compound & case & theory & remark & result \\
\hline
oxygen interstitial close to the amorphous ZrO$_{2}$/amorphous SiO$_{2}$ interface & amorphous ZrO$_{2}$ layer, 0.8 Å away from interface 1, bonded to 2 oxygen when the charge is +2 and to 3 zirconium when it is -2, Fermi level at the top of the valence band of amorphous ZrO$_{2}$, with respect to O$_{2}$ molecules & HISS & one site in one model; the defect moves or rebonds away from this site; not converged with the cell's size; its depth differs with its charge; not checked against measurements & formation energy (q = -2) 5.51 eV \\
Ga vacancy near the interface of a SiO$_{2}$ layer on a GaN(1$\bar{1}$00) substrate & 3.4 Å into the GaN from interface 2, at a site bonded to 4 N, Fermi level at the VBM of GaN, against α-Ga & r²SCAN & one site in one model; not checked against measurements & formation energy (q = 0) 7.45 eV; formation energy (q = -1) 8.51 eV; formation energy (q = -2) 9.98 eV; formation energy (q = -3) 12.01 eV \\
oxygen interstitial close to the amorphous HfO$_{2}$/amorphous InGaZnO$_{4}$ interface & 5.5 Å inward from interface 2 in amorphous HfO$_{2}$, bonded to 2 Hf + 1 O at q = +2 and to 3 Hf at q = -2, Fermi level at a-InGaZnO$_{4}$ VBM, chemical potentials from O$_{2}$ molecules & HSE & one site in one model; the defect moves or rebonds away from this site; not checked against measurements & formation energy (q = +2) -1.92 eV; formation energy (q = 0) 0.77 eV \\
H(ads) on Ru(0001) with an existing PF$_{3}$ coverage of 2.9 nm⁻² & lateral cell area: 1.02 nm² & RPBE//rev-vdW-DF2 & the same calculation in rev-vdW-DF2 missed its lab check on clean surfaces & formation energy relative to H$_{2}$(g) -0.45 eV; change in adsorption energy relative to the clean surface (positive = weaker binding) 0.02 eV \\
Zr(CH3CH(CH2)CH3)Br3 adsorbed on Al-terminated D023-ZrAl3(110) & - & RPBE//rev-vdW-DF2 & the same calculation in rev-vdW-DF2 missed its lab check & E$_{form}$ using solid Zr and HBr, CH$_{4}$ and H$_{2}$ gases as references -1.77 eV \\
SiH3SiH2SiH2 adsorbed on Ni/Si-terminated NiSi(111) precovered with 1.9 (EtCp) per nm² & 1.54 nm² cell & rev-vdW-DF2 & this method missed its lab check on clean surfaces & formation energy w.r.t. SiH$_{4}$(g) + H$_{2}$(g) -1.06 eV \\
Si vacancy near the interface of pseudomorphic Si on Si$_{0.75}$Ge$_{0.25}$(001) & 2.0 Å into the Si from interface 1, at a site bonded to 4 Si, Fermi level at the VBM of Si0.75Ge0.25, against Si & HSE & one site in one model; a nearby site is lower; a lower state of another sort isn't counted; not checked against measurements & formation energy (q = +2) 4.42 eV; formation energy (q = +1) 4.22 eV; formation energy (q = 0) 4.15 eV; formation energy (q = -1) 4.66 eV \\
CHOH adsorbate on Ir(211) with an existing adlayer of 1.6 C5H4Me per nm² & lateral cell area: 1.82 nm² & optB88-vdW//rev-vdW-DF2 & the same calculation in rev-vdW-DF2 missed its lab check on clean surfaces & formation energy w.r.t. CH$_{4}$(g) + H$_{2}$O(g) + H$_{2}$(g) 0.44 eV \\
a Si vacancy near the interface of SiO2 on Si0.5Ge0.5(001) strained to Si & 7.9 Å into the Si0.5Ge0.5 from interface 1, at a site bonded to 2 Ge + 2 Si, Fermi level at the VBM of Si0.5Ge0.5, against Si & HISS & one site in one model; the defect moves or rebonds away from this site; not checked against measurements & formation energy (q = -3) 6.36 eV \\
chlorine incorporated in place of oxygen in an amorphous oxide of In, Ga and Zn in the atomic ratio 5:1:3 & O site originally coordinated by Zn (2.10 Å) and three In (2.10, 2.12, 2.33 Å), E$_{F}$ at the CBM, referenced to ½Cl$_{2}$ and ½O$_{2}$ & r²SCAN & a learned potential made the glass; not checked against measurements; one site in one model; includes a lasting rearrangement of the glass & defect formation energy, q = +1 0.94 eV \\
F on O's site in amorphous In-Zn oxide (In:Zn = 1:3) & at an O site originally bonded to Zn at 1.93 Å, Zn at 2.02 Å, Zn at 2.03 Å, In at 2.11 Å, Fermi level at the conduction band minimum, against ½F2 and ½O2 & r²SCAN & a learned potential made the glass; not checked against measurements; one site in one model & defect formation energy, q = +1 -1.07 eV \\
interstitial fluorine in amorphous indium gallium zinc oxide (In:Ga:Zn = 5:1:6) & site where it relaxes to a fluoride ion in the -1 charge state, F coordinated to two Zn (2.07, 2.11 Å) and one In (2.19 Å), Fermi level at the CBM, referenced to ½F$_{2}$ & r²SCAN & a learned potential made the glass; not checked against measurements; one site in one model & defect formation energy, q = -1 -3.17 eV \\
H interstitial in amorphous In-Sn-O (In:Sn = 5:1) & average over sites, Fermi energy at the conduction band bottom, with respect to ½H$_{2}$ & DD-PBE0 & a learned potential made the glass; not checked against measurements & defect formation energy, q = +1 -1.07 eV; formation energy of the defect with charge -1 (non-hydride configurations excluded at charge -1) 1.36 eV \\
Rh(CH3C(O)CHC(CH2)O)(acac) adsorbed on Rh(100) & acac: acetylacetonate & RPBE//rev-vdW-DF2 & the same calculation in rev-vdW-DF2 missed its lab check & E$_{form}$ using solid Rh and CH$_{4}$, H$_{2}$O and H$_{2}$ gases as references 13.55 eV \\
V_O near the orthorhombic HfO$_{2}$(100)/amorphous SiO$_{2}$ interface & 4.5 Å into the orthorhombic HfO2 from interface 1, at a site bonded to 3 Hf, Fermi level at the VBM of orthorhombic HfO2, against O2 molecules & HISS & one site in one model; a nearby site is lower; a lower state of another sort isn't counted; not checked against measurements & formation energy (q = +2) -2.51 eV \\
CH3N(CH)CH adsorbed on Pt(111) & - & rev-vdW-DF2 & this method missed its lab check & formation energy w.r.t. CH$_{4}$(g) + NH$_{3}$(g) + H$_{2}$(g) 2.67 eV \\